When Te2As2S [P-1] is calculated with HSE06+D3(BJ), the calculated E_g is 0.5 eV. We ran rMS-RPBEl on ZnAl3 [P4/mmm] and found that its near-Fermi-level density of states (DOS, window half-width ≈ 0.2 eV) is 0.386 states/eV per atom. When TiWN [I4_1md] is calculated with PET-MAD-S 1.6 (machine-learned potential), the average volume per atom is 12 Å^3/atom. When the CuInO3(11-20) surface [R3m] (10.2 Å film) is calculated with r2SCAN meta-GGA (remark: doubtful: the cells may differ in a second way, such as a distortion that only some of them made, so their differences needn't come from the stated change), the E_vac − E_CBM is 5.7 eV. We ran r2SCAN-L on Sc2TiB6 [P6/mmm] and found that its near-Fermi-level density of states (DOS, window half-width ≈ 0.2 eV) is 0.275 states/eV per atom. When Ba2Ca2SbBiS [I4mm] is calculated with r2SCAN meta-GGA, the cell parameter a is 5.268 angstrom and the cell parameter along the c axis is 18.17 angstrom. We ran HSE06 hybrid DFT on Sr4Pd4Au4As4Bi3Sb [I4mm] and found that its average volume per atom is 24 Å^3/atom. When the (001) surface of Au4Cu4Ge [I4/mmm] (7.5 Å film) is calculated with PET-MAD-S 1.6 (machine-learned potential), the E_surf is 1.1 J/m². When the HfTi2Si2(100) surface [P4/mbm] (10.3 Å film) is calculated with MGGAC, the work function is 4.1 eV. We ran rVV10 on CaMn2I6 [P-31m] and found that its calculated largest spacing between adjacent energy levels near the Fermi level is 1.332 eV and its calculated gap between the highest occupied and lowest unoccupied levels is 1.332 eV. We ran HISS on P substituting for S (site 6 of 8) in Ta2WVS8 [P3m1] (1 in 24) and found that its total spin moment per cell is 8.888 μ_B and its highest spin magnetic moment among all atomic sites is 1.195 μ_B. When Bi3AsSe3O4 [Amm2] is calculated with r2SCAN meta-GGA, the average distance from As to its 4 nearest neighbors is 1.991 angstrom. We ran r2SCAN meta-GGA on a neutral Co interstitial in PbCo2F6 [P-31m] (27-atom cell) and found that its max. displacement of host atoms is 0.325 angstrom. We ran HSEsol on Pd4Ni2Ge2Si [Amm2] and found that its near-Fermi-level density of states (DOS, window half-width ≈ 0.4 eV) is 0.200 states/eV per atom. When the Zr3CAs(110) surface [Cmcm] (10.0 Å film) is calculated with HISS (remark: doubtful: it includes the strain energy of another functional's geometry), the E_surf is 2.4 J/m². When a neutral vacancy on the Se sublattice (site 7 of 7) in Cd4Zn4SSe7 [P3m1] (48-atom cell, from the pure elements) is calculated with DFT (PBEsol), the defect formation energy is 3.4 eV.